When an O atom (of a hydroxyl; neighbours In at 2.12 Å (which has 5 O), Zn at 2.17 Å (5 O), In at 2.37 Å (6 O); H at 0.973 Å; 0.97 Å from the defect) at interstitial H (charge +1; as a hydroxyl; nearest metals Ga at 2.6 Å, Zn at 2.7 Å, In at 2.7 Å, In at 3.0 Å and In at 3.0 Å) in a-InGaZnO4 cooled at a rate of 270 × 10¹² K/s is calculated with r2SCAN ΔSCF (remark: a learned potential made the glass; includes a lasting rearrangement of the glass; without the cell's charged background, about 0.2 eV higher per unit of positive charge), the O 1s chemical shift in binding energy, referenced to the average of all O sites in the defect-free film is 1.62 eV.